{"formula": "Rb2PdF3I", "sg": "Amm2", "xc": "PBEsol", "remark": "doubtful", "directional harmonic mean hole mass ⟨1/m_h*⟩⁻¹ [mₑ]": 0.919}
{"formula": "ZrPt3Ge2Si2", "sg": "Pm", "xc": "r2SCAN", "Debye temperature from elastic constants [K]": 271.4}
{"formula": "silica", "sg": "P6222", "experimental value": "SiO2 (trigonal, P3121): formation enthalpy -910.86 kJ/mol, or -3.1468 eV/atom (298 K)", "xc": "PBEsol", "formation energy from the elements [eV/atom]": -2.85}
{"formula": "BaSrCl4", "sg": "P4/mmm", "case": "+2.4% biaxial strain in the (110) plane", "xc": "HSE06", "length of lattice vector a [Å]": 5.096, "lattice constant c [Å]": 7.380, "calculated density [g/cm3]": 3.180, "mean nearest-neighbor separation [Å]": 3.117, "shortest bond length from Ba to its first coordination sphere [Å]": 3.189, "distance from Ba to its farthest first-shell neighbor [Å]": 3.189}
{"formula": "Fe2Rh4InGa", "sg": "P4/mmm", "xc": "PBEsol+SOC", "total magnetic moment per atom [μB/atom]": 1.04}
{"formula": "IrSn", "sg": "P21/c", "xc": "HSE06", "DOS near E_F (about ±0.2 eV) [states/eV per atom]": 0.088}
{"formula": "Cs4CdZnSn2", "sg": "C2/m", "xc": "HSE06", "calculated lowest direct bandgap [eV]": 0.861}
{"formula": "CaGeBr6", "sg": "Fm-3m", "xc": "PBEsol", "lowest optical phonon frequency at Γ (imaginary shown as negative) [1/cm]": -46.64}